Formula	Symmetry	System	Theory	Remark	Result
elemental iron	No. 229	B_i migration, ferromagnetic phase	r2SCAN on rescaled RPBE geometries	the same calculation in RPBE missed its lab check on diffusivities; this functional tends to overestimate metals' moments	migration barrier for diffusion in three dimensions (without zero-point energy) 0.72 eV; migration barrier for diffusion in three dimensions (with zero-point energy from RPBE) 0.69 eV
RhSi	Pnma	I migration by the interstitial mechanism, at rest I takes a site of Si and pushes that atom out	DFT (r2SCAN)	not checked against measurements; the lowest interstitial has a host atom off its site, which may take a high barrier to reach; the small cell strains the interstitial, raising its energy; the small cell strains the saddle, raising its energy; a lower path may have been missed	migration barrier for diffusion in three dimensions (without zero-point energy) 3.18 eV; migration barrier for diffusion in three dimensions (with zero-point energy) 3.17 eV
aluminium	No. 225	I_i migration, in its equilibrium configuration I kicks out a host Al atom and occupies its site	DFT (r2SCAN)	not checked against measurements; the small cell strains the interstitial, raising its energy; the small cell strains the saddle, raising its energy; a lower path may have been missed; reaching this path from the most stable site may cost more	migration barrier for diffusion in three dimensions (without zero-point energy) 0.96 eV; migration barrier for diffusion in three dimensions (with zero-point energy) 0.95 eV
molybdenum monophosphide	No. 187	B_i migration	RPBE on rescaled r2SCAN geometries	not checked against measurements	migration barrier for diffusion in three dimensions (without zero-point energy) 1.58 eV; migration barrier for diffusion in three dimensions (with zero-point energy from r2SCAN) 1.59 eV